When thermal ALD of rhodium on Rh(111) with Rh(CH2CHCH2)3 as the precursor, followed by O2 and then NH3 (doses: 10 Pa for 2 s then 100 Pa for 10 s then 100 Pa for 10 s, with 5 s purges) is calculated with a mean-field microkinetic model on r2SCAN+rVV10//rev-vdW-DF2 (worse than guessing on published processes) (remark: this model missed its lab check; the model has no sink for the precursor's carbon, so any that stays limits growth; the slab's lower magnetic state isn't used; no growth of Rh, with solid C favoured; that may be false, as this functional puts deposition too far uphill), the net growth per cycle of rhodium at a deposition temperature of 100 °C is 0.00 atoms/nm².